DFT results

## pair of neutral Cl and Tl atoms in vacuum, lowest electronic state found, relative to the separate atoms
scalar-relativistic PBE0 results
remark: not checked against measurements
interaction energy ΔE_int at 0.3 Å: 8031.6 eV
interaction energy ΔE_int at 0.35 Å: 5420.7 eV
interaction energy ΔE_int at 0.4 Å: 3769.6 eV
interaction energy ΔE_int at 0.45 Å: 2681.1 eV
interaction energy ΔE_int at 0.5 Å: 1954.1 eV
interaction energy ΔE_int at 0.6 Å: 1109.2 eV

## an isolated pair of neutral Kr and Ir atoms, lowest electronic state found, relative to the separate atoms
scalar-relativistic LDA results
remark: not checked against measurements; lacks spin-orbit coupling, which matters here
interaction energy ΔE_int at 1.8 Å: 4.285 eV
interaction energy ΔE_int at 2 Å: 0.723 eV
interaction energy ΔE_int at 2.2 Å: -0.323 eV
interaction energy ΔE_int at 2.4 Å: -0.366 eV
interaction energy ΔE_int at 2.6 Å: -0.317 eV
interaction energy ΔE_int at 2.8 Å: -0.333 eV

## pair of neutral Ne and In atoms in vacuum, lowest electronic state found, relative to the separate atoms
scalar-relativistic PBE0 results
remark: not checked against measurements
interaction energy ΔE_int at 3 Å: 0.030 eV

## pair of neutral S and Rb atoms in vacuum, lowest electronic state found, relative to the separate atoms
scalar-relativistic ωB97M-V results
remark: not checked against measurements
interaction energy ΔE_int at 1.1 Å: 81.31 eV
interaction energy ΔE_int at 1.2 Å: 53.44 eV
interaction energy ΔE_int at 1.3 Å: 35.26 eV
interaction energy ΔE_int at 1.4 Å: 23.52 eV
interaction energy ΔE_int at 1.5 Å: 15.97 eV
interaction energy ΔE_int at 1.6 Å: 10.81 eV

## pair of neutral Zn and Kr atoms in vacuum, lowest electronic state found, relative to the separate atoms
scalar-relativistic CCSD(T) results
remark: not checked against measurements
interaction energy ΔE_int at 2.4 Å: 1.130 eV
interaction energy ΔE_int at 2.6 Å: 0.669 eV
interaction energy ΔE_int at 2.8 Å: 0.389 eV
interaction energy ΔE_int at 3 Å: 0.219 eV
interaction energy ΔE_int at 3.25 Å: 0.098 eV
interaction energy ΔE_int at 3.5 Å: 0.036 eV

## an isolated pair of neutral Ag and Pb atoms, lowest electronic state found, relative to the separate atoms
scalar-relativistic ωB97M-V results
remark: not checked against measurements
interaction energy ΔE_int at 0.4 Å: 8494.4 eV
interaction energy ΔE_int at 0.45 Å: 5939.6 eV
interaction energy ΔE_int at 0.5 Å: 4296.3 eV
interaction energy ΔE_int at 0.6 Å: 2412.1 eV
interaction energy ΔE_int at 0.7 Å: 1399.2 eV
interaction energy ΔE_int at 0.8 Å: 832.7 eV

## pair of neutral Si and Zn atoms in vacuum, lowest electronic state found, relative to the separate atoms
scalar-relativistic Hartree-Fock results
remark: not checked against measurements
interaction energy ΔE_int at 0.2 Å: 8020.4 eV
interaction energy ΔE_int at 0.25 Å: 5040.5 eV
interaction energy ΔE_int at 0.3 Å: 3296.9 eV
interaction energy ΔE_int at 0.35 Å: 2231.3 eV
interaction energy ΔE_int at 0.4 Å: 1548.6 eV
interaction energy ΔE_int at 0.45 Å: 1109.7 eV

## pair of neutral Cl and Hg atoms in vacuum, lowest electronic state found, relative to the separate atoms
scalar-relativistic r2SCAN results
remark: not checked against measurements
interaction energy ΔE_int at 0.3 Å: 7933.1 eV
interaction energy ΔE_int at 0.35 Å: 5347.0 eV
interaction energy ΔE_int at 0.4 Å: 3715.3 eV
interaction energy ΔE_int at 0.45 Å: 2637.6 eV
interaction energy ΔE_int at 0.5 Å: 1917.0 eV
interaction energy ΔE_int at 0.6 Å: 1082.3 eV

## pair of neutral Ti and Ga atoms in vacuum, lowest electronic state found, relative to the separate atoms
scalar-relativistic CCSD(T) results
remark: not checked against measurements
interaction energy ΔE_int at 0.25 Å: 7476.7 eV
interaction energy ΔE_int at 0.3 Å: 4836.7 eV
interaction energy ΔE_int at 0.35 Å: 3309.7 eV
interaction energy ΔE_int at 0.4 Å: 2366.9 eV
interaction energy ΔE_int at 0.45 Å: 1675.3 eV
interaction energy ΔE_int at 0.5 Å: 1183.4 eV

## pair of neutral Ba and Tl atoms in vacuum, lowest electronic state found, relative to the separate atoms
scalar-relativistic LDA results
remark: not checked against measurements
interaction energy ΔE_int at 0.9 Å: 589.5 eV
interaction energy ΔE_int at 1 Å: 372.8 eV
interaction energy ΔE_int at 1.1 Å: 240.0 eV

## pair of neutral S and Cs atoms in vacuum, lowest electronic state found, relative to the separate atoms
scalar-relativistic LDA results
remark: not checked against measurements
interaction energy ΔE_int at 1.2 Å: 77.12 eV
interaction energy ΔE_int at 1.3 Å: 51.29 eV
interaction energy ΔE_int at 1.4 Å: 33.56 eV
interaction energy ΔE_int at 1.5 Å: 21.69 eV
interaction energy ΔE_int at 1.6 Å: 13.80 eV
interaction energy ΔE_int at 1.8 Å: 4.743 eV

## pair of neutral Cr and Br atoms in vacuum, lowest electronic state found, relative to the separate atoms
scalar-relativistic MP2 results
remark: not checked against measurements
interaction energy ΔE_int at 1.6 Å: 5.774 eV
interaction energy ΔE_int at 1.8 Å: -0.070 eV
interaction energy ΔE_int at 2 Å: -2.293 eV

## pair of neutral He and Mg atoms in vacuum, lowest electronic state found, relative to the separate atoms
scalar-relativistic LDA results
remark: not checked against measurements
interaction energy ΔE_int at 0.6 Å: 62.37 eV
interaction energy ΔE_int at 0.7 Å: 39.78 eV
interaction energy ΔE_int at 0.8 Å: 25.34 eV
interaction energy ΔE_int at 0.9 Å: 16.27 eV
interaction energy ΔE_int at 1 Å: 10.60 eV
interaction energy ΔE_int at 1.1 Å: 7.058 eV

## pair of neutral Zn and Ta atoms in vacuum, lowest electronic state found, relative to the separate atoms
scalar-relativistic LDA results
remark: not checked against measurements
interaction energy ΔE_int at 0.8 Å: 426.4 eV
interaction energy ΔE_int at 0.9 Å: 253.8 eV

## an isolated pair of neutral Ga and Br atoms, lowest electronic state found, relative to the separate atoms
scalar-relativistic r2SCAN results
remark: not checked against measurements
interaction energy ΔE_int at 2 Å: -3.421 eV

## pair of neutral Rb and Tl atoms in vacuum, lowest electronic state found, relative to the separate atoms
scalar-relativistic CCSD(T) results
remark: not checked against measurements; lacks spin-orbit coupling, which matters here
interaction energy ΔE_int at 1.1 Å: 176.1 eV
interaction energy ΔE_int at 1.2 Å: 117.6 eV
interaction energy ΔE_int at 1.3 Å: 80.12 eV
interaction energy ΔE_int at 1.4 Å: 55.45 eV
interaction energy ΔE_int at 1.5 Å: 38.87 eV
interaction energy ΔE_int at 1.6 Å: 27.54 eV

## pair of neutral F and Bi atoms in vacuum, lowest electronic state found, relative to the separate atoms
scalar-relativistic PBE0 results
remark: not checked against measurements
interaction energy ΔE_int at 0.25 Å: 7253.2 eV
interaction energy ΔE_int at 0.3 Å: 4679.5 eV
interaction energy ΔE_int at 0.35 Å: 3165.6 eV
interaction energy ΔE_int at 0.4 Å: 2225.9 eV
interaction energy ΔE_int at 0.45 Å: 1605.7 eV
interaction energy ΔE_int at 0.5 Å: 1177.0 eV

## an isolated pair of neutral F and Ar atoms, lowest electronic state found, relative to the separate atoms
scalar-relativistic ωB97M-V results
remark: not checked against measurements
interaction energy ΔE_int at 0.8 Å: 82.58 eV
interaction energy ΔE_int at 0.9 Å: 49.09 eV
interaction energy ΔE_int at 1 Å: 30.28 eV
interaction energy ΔE_int at 1.1 Å: 19.48 eV
interaction energy ΔE_int at 1.2 Å: 13.03 eV
interaction energy ΔE_int at 1.3 Å: 8.918 eV

## an isolated pair of neutral H and Zr atoms, lowest electronic state found, relative to the separate atoms
scalar-relativistic r2SCAN results
remark: not checked against measurements; r2SCAN's free Zr atom has a configuration that isn't the lowest in CCSD(T)
interaction energy ΔE_int at 1.5 Å: -1.815 eV

## pair of neutral H and Au atoms in vacuum, lowest electronic state found, relative to the separate atoms
scalar-relativistic ωB97M-V results
remark: not checked against measurements
interaction energy ΔE_int at 0.07 Å: 8519.6 eV
interaction energy ΔE_int at 0.1 Å: 4844.9 eV
interaction energy ΔE_int at 0.125 Å: 3307.1 eV
interaction energy ΔE_int at 0.15 Å: 2357.9 eV
interaction energy ΔE_int at 0.2 Å: 1306.7 eV
interaction energy ΔE_int at 0.25 Å: 798.2 eV

## pair of neutral Li and C atoms in vacuum, lowest electronic state found, relative to the separate atoms
scalar-relativistic LDA results
remark: not checked against measurements
interaction energy ΔE_int at 0.6 Å: 34.62 eV
interaction energy ΔE_int at 0.7 Å: 21.86 eV
interaction energy ΔE_int at 0.8 Å: 14.54 eV
interaction energy ΔE_int at 0.9 Å: 9.742 eV
interaction energy ΔE_int at 1 Å: 6.302 eV
interaction energy ΔE_int at 1.1 Å: 3.790 eV

## pair of neutral Ru and La atoms in vacuum, lowest electronic state found, relative to the separate atoms
scalar-relativistic r2SCAN results
remark: not checked against measurements
interaction energy ΔE_int at 0.35 Å: 9111.0 eV
interaction energy ΔE_int at 0.4 Å: 6300.4 eV
interaction energy ΔE_int at 0.45 Å: 4540.1 eV
interaction energy ΔE_int at 0.5 Å: 3351.3 eV
interaction energy ΔE_int at 0.6 Å: 1880.0 eV
interaction energy ΔE_int at 0.7 Å: 1080.7 eV

## an isolated pair of neutral P and Ta atoms, lowest electronic state found, relative to the separate atoms
scalar-relativistic CCSD(T) results
remark: not checked against measurements; lacks spin-orbit coupling, which matters here
interaction energy ΔE_int at 0.9 Å: 192.7 eV
interaction energy ΔE_int at 1 Å: 121.7 eV
interaction energy ΔE_int at 1.3 Å: 31.20 eV
interaction energy ΔE_int at 1.4 Å: 19.33 eV
interaction energy ΔE_int at 1.5 Å: 10.75 eV
interaction energy ΔE_int at 1.6 Å: 4.767 eV

## pair of neutral B and Al atoms in vacuum, lowest electronic state found, relative to the separate atoms
scalar-relativistic ωB97M-V results
remark: not checked against measurements
interaction energy ΔE_int at 0.7 Å: 75.79 eV
interaction energy ΔE_int at 0.8 Å: 49.82 eV
interaction energy ΔE_int at 0.9 Å: 34.34 eV
interaction energy ΔE_int at 1 Å: 24.32 eV
interaction energy ΔE_int at 1.1 Å: 16.89 eV
interaction energy ΔE_int at 1.2 Å: 11.39 eV